According to r2SCAN, Ta2WCu [P4/mmm] has an elastic constant C13 of 156.6 GPa, an elastic constant C33 of 308.7 GPa, an elastic constant C44 of 55.95 GPa, a Drude plasma energy (mean over directions) of 4.779 eV, a Drude plasma energy (in the basal plane) of 4.505 eV and a Drude plasma energy (along c) of 5.286 eV. According to PBEsol, VTaO4 [I-4m2] has an elastic constant C13 of 131.0 GPa, an elastic constant C33 of 153.1 GPa, an elastic constant C44 of 37.07 GPa, a Poisson's ratio (Hill average) of 0.363, a longitudinal speed of sound in a polycrystal of 5.993 km/s and a transverse speed of sound in a polycrystal of 2.782 km/s. At the PBEsol level, L10 PdZn shows an elastic constant C13 of 153.0 GPa, an elastic constant C33 of 188.7 GPa, an elastic constant C44 of 91.92 GPa, a Drude plasma energy (mean over directions) of 7.266 eV, a Drude plasma energy (in the basal plane) of 6.224 eV and a Drude plasma energy (along c) of 8.996 eV. According to PBEsol, AlBAs2 [R3m] has an elastic constant C13 of 44.23 GPa, an elastic constant C33 of 227.9 GPa, an elastic constant C44 of 50.93 GPa, a Poisson's ratio (Hill average) of 0.230, a Vickers hardness (empirical estimate) of 8.977 GPa and a longitudinal speed of sound in a polycrystal of 6.291 km/s. According to r2SCAN, TiHfCN [P4/mmm] has an elastic constant C13 of 113.6 GPa, an elastic constant C33 of 531.6 GPa, an elastic constant C44 of 183.4 GPa, a Drude plasma energy (mean over directions) of 6.024 eV, a Drude plasma energy (in the basal plane) of 6.010 eV and a Drude plasma energy (along c) of 6.051 eV. At the PBEsol level, InAl2Sb2As [I-4m2] shows an elastic constant C13 of 41.93 GPa, an elastic constant C33 of 76.61 GPa, an elastic constant C44 of 34.52 GPa, a Poisson's ratio (Hill average) of 0.285, a Vickers hardness (empirical estimate) of 4.137 GPa and a longitudinal speed of sound in a polycrystal of 4.398 km/s. At the PBEsol level, GaAlSb2 [P-4m2] shows an elastic constant C13 of 38.84 GPa, an elastic constant C33 of 80.98 GPa, an elastic constant C44 of 37.89 GPa, a Poisson's ratio (Hill average) of 0.261, a Vickers hardness (empirical estimate) of 4.533 GPa and a longitudinal speed of sound in a polycrystal of 4.367 km/s. In experiments on Al0.5Ga0.5Sb (alloy, F-43m), the Knoop hardness is 335 kgf/mm², or 3.29 GPa (polycrystal). According to PBEsol, TiTaB2 [P4/mmm] has an elastic constant C13 of 78.08 GPa, an elastic constant C33 of 519.9 GPa, an elastic constant C44 of 98.97 GPa, a Drude plasma energy (mean over directions) of 6.326 eV, a Drude plasma energy (in the basal plane) of 6.319 eV and a Drude plasma energy (along c) of 6.340 eV. At the PBEsol level, KYS2 [R-3m] shows an elastic constant C13 of 25.77 GPa, an elastic constant C33 of 77.19 GPa, an elastic constant C44 of 28.65 GPa, a Poisson's ratio (Hill average) of 0.237, a longitudinal speed of sound in a polycrystal of 5.228 km/s and a transverse speed of sound in a polycrystal of 3.071 km/s. According to PBEsol, TiHfCO [P4/mmm] has an elastic constant C13 of 84.31 GPa, an elastic constant C33 of 557.8 GPa, an elastic constant C44 of 112.5 GPa, a Drude plasma energy (mean over directions) of 6.457 eV, a Drude plasma energy (in the basal plane) of 6.881 eV and a Drude plasma energy (along c) of 5.512 eV. According to PBEsol, defect chalcopyrite cadmium gallium telluride has an elastic constant C13 of 25.55 GPa, an elastic constant C33 of 47.34 GPa, an elastic constant C44 of 25.33 GPa, a Poisson's ratio (Hill average) of 0.260, a longitudinal speed of sound in a polycrystal of 3.058 km/s and a transverse speed of sound in a polycrystal of 1.741 km/s. At the PBEsol level, HfZrCSi [P4/mmm] shows an elastic constant C13 of 59.18 GPa, an elastic constant C33 of 356.6 GPa, an elastic constant C44 of 65.96 GPa, a Poisson's ratio (Hill average) of 0.254, a longitudinal speed of sound in a polycrystal of 5.910 km/s and a transverse speed of sound in a polycrystal of 3.393 km/s. According to PBEsol, WVN [R3m] has an elastic constant C13 of 242.4 GPa, an elastic constant C33 of 475.1 GPa, an elastic constant C44 of 85.17 GPa, a Drude plasma energy (mean over directions) of 4.559 eV, a Drude plasma energy (in the basal plane) of 4.565 eV and a Drude plasma energy (along c) of 4.548 eV. According to PBEsol, aluminum sulfide [R-3c] has an elastic constant C13 of 58.07 GPa, an elastic constant C33 of 185.5 GPa, an elastic constant C44 of 51.86 GPa, a Poisson's ratio (Hill average) of 0.269, a longitudinal speed of sound in a polycrystal of 7.800 km/s and a transverse speed of sound in a polycrystal of 4.386 km/s.